Computed values

With MS-PBEl, we obtain for MgAgSr₂ [Amm2] a formation energy of -0.16 eV/atom.

Calculations on W₂HfN [P4/nmm] with HSE06 yield a lowest optical phonon at the zone centre (negative if imaginary) of 83.21 cm⁻¹.